Simulation summary

crystal & system & method & remark & result \\
\hline
cleavage of RuF5* into RuF4* and F* on CsCl-structured RuSi(110) with Ru/Si termination and 10.3 preadsorbed H per nm² & 0.97 nm² surface supercell & harmonic transition-state theory on r2SCAN+rVV10//rev-vdW-DF2 & the same calculation in rev-vdW-DF2 missed its lab check on clean surfaces' barriers; the layer rearranges into a higher form than its reference, and a lower one may exist; it may split as it lands; the barrier may be far too high, as the path may not begin at the reactant's lowest pose; the barrier may be far too high, as the top wasn't joined to the reactant; no saddle, as the path falls straight to the products; may be too fast, as any rise to the separated fragments isn't counted & log10 of the forward rate constant in s⁻¹ at 200 °C 6.3; log10 of the forward rate constant in s⁻¹ at 300 °C 7.1; log10 of the forward rate constant in s⁻¹ at 400 °C 7.8 \\
β-Si3N4(10-10) with 4.5 NH2 and 4.5 NH per nm² & etch step (*N)2SiF2 + HF(g) → (*N)SiF3 + *NH (HF breaking the Si-N back bond; once the site has reacted with 1 HF), 1.32 nm² cell & HSE06-D3(BJ)//r2SCAN+rVV10 with a ωB97M-V cluster correction & not checked against measurements & reactant adsorption energy (negative if bound) -0.82 eV; product energy minus the sum of the isolated reactant energies -1.03 eV \\
Si2N2O & recoiling O atom, sinoite structure, axes c < b < a, bonded to 2 Si, 200-atom cell at 0 K, kicked along [-0.39 1 -0.21], 48° from pointing at a bonded neighbour, on a line that passes 0.6 Å from the N atom 2.6 Å ahead & r2SCAN molecular dynamics & - & maximum PKA displacement at a recoil energy of 11.9 eV 1.67 Å; maximum PKA displacement at a recoil energy of 14.3 eV 1.89 Å; maximum PKA displacement at a recoil energy of 17.2 eV 2.30 Å; maximum PKA displacement at a recoil energy of 20.6 eV 3.65 Å; maximum PKA displacement at a recoil energy of 22.6 eV 5.96 Å; maximum PKA displacement at a recoil energy of 24.8 eV 5.71 Å \\
hydroxylated m-HfO$_2$ ($\bar{1}$11) with 2.3/nm² terminal OH and 2.3/nm² bridging OH, subsequently modified by replacing OH with F (3.1/nm²) & recoil ejection of HfF2 from the surface, HfF$_2$ kicked as a unit along the outward surface normal, shared ligands included, bound by 5 Hf-O and 1 F-Hf bonds, Hf 1.85 Å below the topmost atom, 1.31 nm² supercell, T = 0 K & PBEsol on r2SCAN geometries & not checked against measurements & neutral HfF$_2$ removal energy at frozen geometry 17.17 eV \\